First-principles data

amorphous SiO₂ surface bearing 1.4 free OH groups per square nanometer, etch step (*O)2SiF2 + HF(g) + H2O(g) → (*O)SiF3 + *OH + H2O(g) (HF breaking the Si-O back bond, with H2O as the proton's relay; once the site has reacted with 1 HF), reacting Si: initial d(Si-F) = 1.58, 1.58 Å, d(Si-O) = 1.59, 1.60 Å, 1.60 Å bond broken, 1.45 nm² supercell by HSE06-D3(BJ)//r²SCAN+rVV10 (remark: r2SCAN+rVV10 missed its lab check on barriers; a higher saddle may lie on the way; one patch of a glass that a learned potential made; one site of one small amorphous model; the saddle covers only a later part of the step; the saddle covers only part of the step; the saddle may be that of another motion; the surface is metastable, as it has a lower form) => backward barrier from the surface-bound products 0.79 eV
otherwise H-covered Ge(001)-2×1, reaction PH2* + H* → PH* + H2(g) (elimination from an adsorbed fragment; the group's H leaves with the other site's H) at neighbouring atoms of two dimers in one row (Ge-PH2 and Ge-H), 2.56 nm² cell by RPBE//r²SCAN+rVV10 (remark: not checked against measurements; a spin crossing wasn't calculated; its electronic state is in doubt; the path's product lies well above the lowest) => backward barrier from the adsorbed products 0.12 eV